We ran r2SCAN on HfMnSi (space group Pnma) and found that its net spin moment is 0.00 μB per atom.
When tetragonal intermetallic LaIrAl (space group #129) is calculated with PBE, the net spin moment is 0.00 μB per atom.
We ran r2SCAN on tetragonal silver magnesium oxide (Ag2MgO2) (space group #92) and found that its net spin moment is 0.00 μB per atom.
When SiH3F3·H2O (space group P21) is calculated with r²SCAN+D4, the net spin moment is 0.00 μB per atom.